Formula & Space group & System & Functional & Remark & Formation energy above that of the most favorable Hf site, at the Cu-rich extreme where the formation energy of a native defect falls to zero [eV] & Formation energy above that of the most favorable Hf site, at the Al-rich extreme where the formation energy of a native defect falls to zero [eV] & ΔE_f relative to the most stable Hf site (midpoint chemical potentials) [eV] \\
\hline
copper dialuminide (CuAl2) & I4/mcm, tetragonal & off-center Hf_Cu & RPBE & not checked against measurements; a host atom left its site as it relaxed; may depend on the cell's size & 2.39 & 1.26 & 1.83 \\